With r2SCAN, we obtain for Co on the Ru site at the coincidence interface between RuAl(110) and Si-terminated 3C-SiC(111) (area per solute 1.64 nm², supercell with 13:20 surface cells, rotation angle 16.1°, in-plane strains in SiC of 0.8% and -1.3%) (remark: this method missed its lab check; an idealized interface, with no sites tried inside the SiC) a change in ideal work of separation per segregant atom, Rice-Wang thermodynamic model, segregant on the RuAl fracture surface (negative if embrittling) of 0.06 eV and a solute-induced change in the work of separation per unit area, with the solute left on the RuAl fracture surface of 0.01 J m⁻².
With r²SCAN+rVV10, we obtain for a single Ni atom adsorbed on clean MgO(100) a shortest interatomic distance to O at the top of the lowest hopping barrier of 2.19 Å, a vertical distance above the clean surface's outermost atom at the saddle of the minimum-barrier hop of 1.77 Å, a q_Bader(TS), lowest-barrier hop of -0.14 e and an absolute Hirshfeld spin moment of the adatom at the saddle point of the easiest hop of 1.76 μB.